Task: estimate the r2SCAN result for tetragonal niobium monoarsenide (NbAs) (I41md, tetragonal) (sheared by +2.25% between the [001] and [110] axes).
Answer: strain energy E_s 2.248 meV per atom and τ_shear 1.819 GPa

Task: estimate the PET-MAD-S 1.6 (machine-learned potential) result for a sheet of GeBiSbTe4 (+3.6% in-plane biaxial strain).
Answer: strain energy E_s 14.09 meV per atom and mean in-plane 2D stress (positive = tensile) 2.576 N/m

Q: What does PET-MAD-S 1.6 (machine-learned potential) give for orthorhombic Mg2RhIn (Cmcm, orthorhombic) (sheared by +1.2% between the [001] and [010] axes)?
A: The strain energy E_s is 0.203 meV per atom and the τ_shear is 0.297 GPa.

Task: estimate the CHGNet 0.3.0 (machine-learned potential) result for rhombohedral Mg4Zn3O7 (R3m, rhombohedral) (biaxial ε_∥ = -1.5%, (11-20) plane).
Answer: strain energy E_s 3.860 meV per atom and avg. in-plane stress (+ = tension) -4.174 GPa

Task: estimate the PET-OMat-S (machine-learned potential) result for Mg2ScNi9 (R-3m) (+1% biaxial strain in the (0001) plane).
Answer: strain energy E_s 2.203 meV per atom and avg. in-plane stress (+ = tension) 2.684 GPa

Task: estimate the BLYP result for tetragonal Rh4CuAl5 (P4/mmm, tetragonal) ((001)-plane biaxial strain: +2.4%, cell clamped out of plane).
Answer: strain energy E_s 16.92 meV per atom and avg. in-plane stress (+ = tension) 7.701 GPa

Q: What does non-SCC DFTB (tight binding) give for moganite (silicon(IV) oxide) (uniaxial strain ε = -3% along [100])?
A: The strain energy E_s is 1.893 meV per atom and the uniaxial stress (+ tensile, − compressive) is -1.596 GPa.

Q: What does MS-B86bl give for orthorhombic Cd3CaO4 (Cmmm, orthorhombic) (biaxial ε_∥ = -0.5%, (001) plane)?
A: The strain energy E_s is 0.156 meV per atom and the avg. in-plane stress (+ = tension) is -1.201 GPa.

Task: estimate the PBEsol result for monoclinic Pb5HgSe6 (C2/m, monoclinic) (biaxial ε_∥ = -0.75%, (001) plane).
Answer: strain energy E_s 0.633 meV per atom and avg. in-plane stress (+ = tension) -0.478 GPa

Q: What does PBEsol give for TiNiSi-type TiPtGe (sheared by +3% between the [001] and [100] axes)?
A: The strain energy E_s is 3.843 meV per atom and the τ_shear is 2.672 GPa.

Q: What does MACE-MPA-0 (machine-learned potential) give for Hf2PdNi3Al2 (P3m1) (-1.5% uniaxial strain along [11-20])?
A: The strain energy E_s is 1.875 meV per atom and the uniaxial stress (+ tensile, − compressive) is -2.615 GPa.

Task: estimate the PET-OMat-S+D3(BJ) (machine-learned potential) result for double perovskite Ba2MgUO6 (biaxial ε_∥ = +1%, (111) plane).
Answer: strain energy E_s 2.003 meV per atom and avg. in-plane stress (+ = tension) 2.119 GPa

Task: estimate the OFR2 result for tetragonal RbMgCuTe2 (I-4m2, tetragonal) (+3% strain along [110], no Poisson relaxation).
Answer: strain energy E_s 2.975 meV per atom and uniaxial stress (+ tensile, − compressive) 1.187 GPa

Task: estimate the PBEsol result for monoclinic In5GaAl2Sb8 (Cm, monoclinic) (biaxial ε_∥ = +3%, (001) plane) (remark: doubtful).
Answer: strain energy E_s 8.861 meV per atom

Q: What does PET-MAD-S 1.6 (machine-learned potential) give for hexagonal Cu3Al (P63/mmc, hexagonal) (biaxial ε_∥ = -1.5%, (10-10) plane)?
A: The strain energy E_s is 4.333 meV per atom and the avg. in-plane stress (+ = tension) is -3.855 GPa.

Q: What does MS-B86bl give for Ca2SnO4 (Pbam) (+3% biaxial strain in the (010) plane, other dimensions held)?
A: The strain energy E_s is 17.73 meV per atom and the avg. in-plane stress (+ = tension) is 7.065 GPa.

Task: estimate the PET-OMat-S (machine-learned potential) result for tetragonal Cr3Rh4 (I4/mmm, tetragonal) (biaxial ε_∥ = +3%, (001) plane).
Answer: strain energy E_s 20.69 meV per atom and avg. in-plane stress (+ = tension) 7.413 GPa

Q: What does r2SCAN give for In2Ga2STe5 (Cm) (+4.5% biaxial strain in the (100) plane, other dimensions held)?
A: The strain energy E_s is 23.11 meV per atom and the avg. in-plane stress (+ = tension) is 2.277 GPa.

Q: What does SevenNet-l3i5 (machine-learned potential) give for monoclinic Ti7Mn2 (C2/m, monoclinic) (biaxial ε_∥ = -1.6%, (001) plane)?
A: The strain energy E_s is 3.698 meV per atom and the avg. in-plane stress (+ = tension) is -2.435 GPa.

Q: What does PET-OMat-S (machine-learned potential) give for monoclinic Mo2Ir3Co3 (Pm, monoclinic) (uniaxial strain ε = +1.5% along [100])?
A: The strain energy E_s is 3.320 meV per atom and the uniaxial stress (+ tensile, − compressive) is 5.168 GPa.

Q: What does MEAM (force field) give for tetragonal Co3Pt (I4/mmm, tetragonal) (uniaxial strain ε = -4.5% along [001])?
A: The strain energy E_s is 13.34 meV per atom and the uniaxial stress (+ tensile, − compressive) is -10.19 GPa.

Task: estimate the PBEsol result for trigonal PdAu3Sn6 (P3m1, trigonal) ((0001)-plane biaxial strain: -2.4%, cell clamped out of plane).
Answer: strain energy E_s 18.27 meV per atom and avg. in-plane stress (+ = tension) -5.255 GPa

Task: estimate the SevenNet-l3i5+D3(BJ) (machine-learned potential) result for rhombohedral calcium silicofluoride (CaSiF6) (R-3, rhombohedral) (uniaxial strain ε = -1% along [0001]).
Answer: strain energy E_s 0.164 meV per atom and uniaxial stress (+ tensile, − compressive) -0.386 GPa

Q: What does r2SCAN give for calcium ferrite-type CaAl2O4 (Pnma) (+1.5% biaxial strain in the (001) plane)?
A: The strain energy E_s is 4.944 meV per atom and the avg. in-plane stress (+ = tension) is 5.779 GPa.

Q: What does PET-OMAD-S (machine-learned potential) give for trigonal V2Re7 (P-3m1, trigonal) (biaxial ε_∥ = -1.6%, (0001) plane)?
A: The strain energy E_s is 11.78 meV per atom and the avg. in-plane stress (+ = tension) is -8.371 GPa.

Q: What does MACE-MPA-0 (machine-learned potential) give for β-dimolybdenum nitride (uniaxial strain ε = +2.4% along [110])?
A: The strain energy E_s is 4.687 meV per atom and the uniaxial stress (+ tensile, − compressive) is 5.113 GPa.

Q: What does PET-MAD-S 1.6 (machine-learned potential) give for Pt5NiPdSi2 (I-4m2) (+0.5% biaxial strain in the (001) plane)?
A: The strain energy E_s is 0.685 meV per atom and the avg. in-plane stress (+ = tension) is 1.322 GPa.

Task: estimate the PET-OMat-S (machine-learned potential) result for orthorhombic Fe3PtPd2Ni2 (Amm2, orthorhombic) ((010)-plane biaxial strain: +1%, cell clamped out of plane).
Answer: strain energy E_s 2.967 meV per atom and avg. in-plane stress (+ = tension) 3.550 GPa

Task: estimate the r2SCAN+D3(BJ) result for cubic krypton (Kr) (Fm-3m, cubic) (biaxial ε_∥ = +2%, (111) plane).
Answer: strain energy E_s 0.768 meV per atom and avg. in-plane stress (+ = tension) 0.123 GPa

Q: What does r2SCAN give for beta-mercury(II) sulfide (F-43m, cubic) (uniaxial strain ε = +2.4% along [110])?
A: The strain energy E_s is 1.864 meV per atom and the uniaxial stress (+ tensile, − compressive) is 1.004 GPa.

Task: estimate the SevenNet-l3i5 (machine-learned potential) result for tetragonal PtNi4Al5 (P4/m, tetragonal) (biaxial ε_∥ = -2%, (001) plane).
Answer: strain energy E_s 1.355 meV per atom and avg. in-plane stress (+ = tension) -0.713 GPa

Q: What does PET-MAD-S 1.6 (machine-learned potential) give for Be2Hf (P6/mmm) (+0.75% uniaxial strain along [11-20])?
A: The strain energy E_s is 0.376 meV per atom and the uniaxial stress (+ tensile, − compressive) is 1.271 GPa.